Simulation summary

Ni9Fe2Mn (space group P-3m1), under uniaxial strain of -0.75% in the [1-100] direction by MEAM (force field) => strain-induced change in total energy 0.448 meV per atom, axial stress under uniaxial loading (tensile positive) -1.706 GPa
platinum disulfide, atomically thin sheet, +1% equibiaxial in-plane strain by DFT-PBE => strain-induced change in total energy 2.156 meV per atom, avg. in-plane σ2D (tension > 0) 1.067 N/m
ordered Zr0.5Ti0.5O2 (space group I-4m2), under biaxial strain of -1% in the (001) plane by PET-MAD-S 1.6 (machine-learned potential) => strain-induced change in total energy 2.121 meV per atom, average in-plane normal stress (+ tensile, − compressive) -2.637 GPa
ordered ZnSn0.5Si0.5O3 (space group R3), strained +2.25% in shear between [0001] and [1-100] by rigid-ion Morse (force field) => strain-induced change in total energy 1.385 meV per atom, shear stress σs 2.004 GPa
Cu4NH (space group P-43m), under biaxial strain of +2.4% in the (001) plane by PET-OMat-S (machine-learned potential) => strain-induced change in total energy 1.175 meV per atom, average in-plane normal stress (+ tensile, − compressive) 0.903 GPa
Sn3Hg3Ni4 (space group P2/m), under biaxial strain of +0.75% in the (001) plane by PET-OMat-S (machine-learned potential) => strain-induced change in total energy 0.849 meV per atom, average in-plane normal stress (+ tensile, − compressive) 0.978 GPa
Ni6FeMn (space group P4/mmm), (001)-plane biaxial strain: +1.6%, cell clamped out of plane by MEAM (force field) => strain-induced change in total energy 6.858 meV per atom, average in-plane normal stress (+ tensile, − compressive) 5.856 GPa
InGaAsSb (space group Pmm2), +1.6% biaxial strain in the (100) plane by DFT-PBE => strain-induced change in total energy 4.770 meV per atom, average in-plane normal stress (+ tensile, − compressive) 1.528 GPa
SnPb2Si3Ge6 (space group P31m), -0.8% biaxial strain in the (0001) plane by DFT-PBEsol => strain-induced change in total energy 1.412 meV per atom, average in-plane normal stress (+ tensile, − compressive) -1.128 GPa
Ga2InN3 (space group P3m1), under uniaxial strain of -1.2% in the [1-100] direction by GFN1-xTB (tight binding) => strain-induced change in total energy 0.730 meV per atom, axial stress under uniaxial loading (tensile positive) -1.379 GPa
GeSi2N4 (space group Cc), +1% uniaxial strain along [010], other dimensions held by SevenNet-0+D3(BJ) (machine-learned potential) => strain-induced change in total energy 1.384 meV per atom, axial stress under uniaxial loading (tensile positive) 4.335 GPa
Sn3SiC4 (space group P-43m), +1.2% biaxial strain in the (001) plane by PET-OMat-S (machine-learned potential) => strain-induced change in total energy 3.270 meV per atom, average in-plane normal stress (+ tensile, − compressive) 2.939 GPa
ordered In0.75Ga0.25Se (space group P3m1), under biaxial strain of -1% in the (0001) plane by PET-OMAD-S+D3(BJ) (machine-learned potential) => strain-induced change in total energy 1.545 meV per atom, average in-plane normal stress (+ tensile, − compressive) -0.946 GPa
AlCuNi6 (space group P4/mmm), strained +3.6% in shear between [001] and [110] by EAM (force field) => strain-induced change in total energy 4.198 meV per atom, shear stress σs 3.218 GPa
luzonite-type In0.25Ga0.75As, under biaxial strain of +2.4% in the (001) plane by DFT-r2SCAN (remark: doubtful: it includes the strain energy of another functional's geometry) => strain-induced change in total energy 6.224 meV per atom
MoGeSi (space group P21/m), +2% uniaxial strain along [100] by PET-OMat-S (machine-learned potential) => strain-induced change in total energy 3.871 meV per atom, axial stress under uniaxial loading (tensile positive) 4.108 GPa
8H-SiC (space group P63mc), +1% uniaxial strain along [1-100] by Vashishta (force field) => strain-induced change in total energy 1.062 meV per atom, axial stress under uniaxial loading (tensile positive) 3.288 GPa
Ge3Si5 (space group Pmm2), +4.5% biaxial strain in the (001) plane by Tersoff (force field) => strain-induced change in total energy 36.65 meV per atom, average in-plane normal stress (+ tensile, − compressive) 5.930 GPa
NiCoFe (space group P3m1), strained +1.2% in shear between [0001] and [1-100] by MEAM (force field) => strain-induced change in total energy 0.328 meV per atom, shear stress σs 0.767 GPa
CoMnSr2O6 (space group Fm-3m), under uniaxial strain of -1.6% in the [110] direction by SevenNet-l3i5 (machine-learned potential) => strain-induced change in total energy -8.218 meV per atom, axial stress under uniaxial loading (tensile positive) 1.012 GPa
alpha-silicon nitride, under biaxial strain of -1.5% in the (0001) plane by PET-OMAD-S+D3(BJ) (machine-learned potential) => strain-induced change in total energy 6.763 meV per atom, average in-plane normal stress (+ tensile, − compressive) -7.005 GPa
ordered Sn0.75Si0.25O2 (space group Cmmm), under uniaxial strain of +2% in the [001] direction by SevenNet-0 (machine-learned potential) => strain-induced change in total energy 4.110 meV per atom, axial stress under uniaxial loading (tensile positive) 5.739 GPa
Ga2InAsSb2 (space group Cm), under uniaxial strain of +0.8% in the [100] direction by MACE-MPA-0+D3(BJ) (machine-learned potential) => strain-induced change in total energy 0.444 meV per atom, axial stress under uniaxial loading (tensile positive) 0.619 GPa
LaLuO3 (space group Pnma), +3% uniaxial strain along [001] by MACE-MPA-0+D3(BJ) (machine-learned potential) => strain-induced change in total energy 7.413 meV per atom, axial stress under uniaxial loading (tensile positive) 5.640 GPa